DFT results

formula  system  method  remark  reverse activation barrier from the separately adsorbed products [eV]
SiH3Cl* dissociation into SiH2Cl* and H* on the Si-terminated (112) surface of tetragonal MoSi2 with 16.9 preadsorbed F atoms per nm²  1.24 nm² cell  r2SCAN+rVV10//rev-vdW-DF2  the same calculation in rev-vdW-DF2 missed its lab check on clean surfaces' barriers; the surface itself rearranges; the layer rearranges into a higher form than its reference, and a lower one may exist; the layer has a lower arrangement that the search missed; may include a further rebuilding of the surface  0.73
decomposition of surface-bound H2O2 to surface-bound OOH and H on Rh(111) with 3.0 coadsorbed PF3 per nm²  1.01 nm² cell  rev-vdW-DF2  this method missed its lab check on clean surfaces' barriers; an adsorbed state may be short-lived; only an estimate, as no saddle converged; further bonds break past the saddle  0.68
SiH3Cl* → SiH3* + Cl* on the Si-terminated TaSi2(10-12) surface with 7.9 CH3/nm² preadsorbed  1.53 nm² cell  r2SCAN+rVV10//rev-vdW-DF2  the same calculation in rev-vdW-DF2 missed its lab check on clean surfaces' barriers; the surface itself rearranges; the layer has a lower arrangement that the search missed; the barrier may be far too high, as the path may not begin at the reactant's lowest pose; the saddle has no imaginary mode on a rigid slab; further bonds break past the saddle  1.96
the reaction Ni(dmap)* → Ni* + dmap* on Al/Ni-terminated NiAl(110) precovered with 5.3 Al(CH3) per nm²  0.94 nm² cell, dmap: 1-dimethylamino-2-propoxide  rev-vdW-DF2  this method missed its lab check on clean surfaces' barriers; an adsorbed state may be short-lived; the saddle has no imaginary mode on a rigid slab; a lower path may have been missed; DFT didn't follow the whole path  1.00
the reaction Mo(C6H6)2* → Mo(C6H6)* + C6H6* on Mo(110) precovered with 11.4 O per nm²  1.75 nm² cell  r2SCAN+rVV10//rev-vdW-DF2  the same calculation in rev-vdW-DF2 missed its lab check on clean surfaces' barriers; the layer rearranges into a higher form than its reference, and a lower one may exist; the layer has a lower arrangement that the search missed; the path may rise further; only an estimate, as no saddle converged  1.77
reaction O2* → 2 O* on Ir(111) precovered with 2.5 Me-amd per nm²  1.61 nm² cell, Me-amd: N,N'-dimethylacetamidinate  optB88-vdW//rev-vdW-DF2  the same calculation in rev-vdW-DF2 missed its lab check on clean surfaces' barriers  2.13
the reaction CoCl2* → CoCl* + Cl* on Co/Si-terminated CoSi(100) precovered with 15.4 H per nm²  1.17 nm² cell  r2SCAN+rVV10//rev-vdW-DF2  the same calculation in rev-vdW-DF2 missed its lab check on clean surfaces' barriers; the energy of spin polarization is rev-vdW-DF2's; the program warned about an electronic state; the barrier may be too high, as the path starts above the reactants' lowest state; the slab's lower magnetic state isn't used; may be off by tenths of an eV, from the treatment of spin  0.79